Simulation summary

MnGaRhO6 (P42nm) by r2SCAN+U => DOS(E$_F$) 0.025 per eV per atom
PdS (#131) by r2SCAN => orbital-resolved DOS at E$_F$ for Pd 4d (eV⁻¹ per Pd atom) 0.084, orbital-resolved DOS at E$_F$ for S 3p (eV⁻¹ per S atom) 0.028
HoB$_4$ (#127) by r2SCAN => number of 5d electrons per holmium atom in filled states 1.9, barycentre of the filled part of the Ho 5d band referenced to the Fermi energy -4.19 eV, number of 2p electrons per boron atom in filled states 2.5, barycentre of the filled part of the B 2p band referenced to the Fermi energy -5.42 eV
Fe$_2$HfSi$_2$ (#57) by r2SCAN => Bader volume averaged over Hf sites 12.7 Å^3, Bader volume averaged over Fe sites 12.3 Å^3, Bader volume averaged over Si sites 14.2 Å^3
SnIn$_{15}$O$_{24}$ (#148) by r2SCAN => DOS(E$_F$) 0.032 per eV per atom
pseudobrookite TiFe$_2$O$_5$ by r2SCAN+U => electron band mass 11.00 m_e
SnZnRb$_2$Cl$_6$ (#1) by r2SCAN+rVV10 => n-type DOS effective mass 1.4 m_e, effective density of states in the conduction band at room temperature 4e+19 cm^-3, CB1–CB2 separation 0.82 eV, hole effective mass m$_h$* 1.6 m_e, effective hole mass for density of states calculations 2.6 m_e, effective density of states at the valence band edge at room temperature 1e+20 cm^-3
La4SbNSe2 (Cmcm) by r2SCAN+rVV10 => magnitude of the N quadrupole coupling constant 0.548 MHz, highest nuclear quadrupole resonance frequency of nitrogen 0.411 MHz, V$_{zz}$ at the Se nucleus 1.83 ×10²¹ V/m², asymmetry parameter η of the Se EFG tensor 0.43
PbNa$_4$ (#87) by r2SCAN => ħω_p 2.38 eV, Fermi-surface rms average of v$_F$ 5.49 ×10⁵ m/s, product of electrical resistivity ρ and carrier mean free path λ 51.5 ×10⁻¹⁶ Ω m², ω$_p$,min 2.19 eV, largest intraband plasma frequency 2.72 eV, ρλ product along the best axis 34.4 ×10⁻¹⁶ Ω m²
Be2SnGeAs4 (I-4) by HSE06 => computed electronic band gap 1.30 eV
AuCuPt$_4$Co$_2$ (#99) by r2SCAN => DOS at E$_F$ with SOC 0.76 per eV per atom
AgTl$_3$Te$_2$ (#14) by r2SCAN+SOC => energy separation of the spin-split valence bands 0.00 meV, valence-band spin-splitting strength α$_v$ 0.00 eV Å, CB spin splitting 0.00 meV, spin-splitting strength α in the conduction band 0.00 eV Å
ScCr6Ge6 (Amm2) by r2SCAN => ΔE$_f$ -0.17 eV per atom
Al$_4$AgPd$_3$La$_2$ (#115) by r2SCAN => Bader volume averaged over La sites 22.4 Å^3, Bader volume averaged over Pd sites 29.4 Å^3, Bader volume averaged over Ag sites 24.7 Å^3, Bader volume averaged over Al sites 10.9 Å^3
NH$_{10}$Fe$_3$S$_2$O$_{14}$ (#5) by r2SCAN+U+rVV10 shifted to the HSE06 gap => optical absorption edge at 1 μm⁻¹ (direct transitions only) 3.70 eV, computed E$_{onset}$ − E$_g$ 0.05 eV, optical absorption edge at 10 μm⁻¹ (direct transitions only) 4.33 eV, optical absorption coefficient for vertical transitions at a wavelength of 589 nm 0.00 per μm, ideal PCE at 0.5 μm absorber thickness (direct transitions only) 0.6 %
Ga$_3$AgMg$_2$ (#25) by r2SCAN => L* (CIELAB colour) 92, CIELAB a* (+ red, − green) 0.00, CIELAB yellow-blue coordinate b* 1, CIE 1976 a,b chroma 1